| compound | space group | system | method | remark | result |
|---|---|---|---|---|---|
| Sn2HgBi2 | P4/mbm | (100) surface, 12.9 Å film | HSE06 hybrid DFT | doubtful | work function φ 4.03 eV |
| 1T-SiTe2 | - | Cd replacing Si, 1 in 9 | DFT-LDA | doubtful | density of states within about 0.4 eV of the Fermi energy 0.431 states/eV per atom |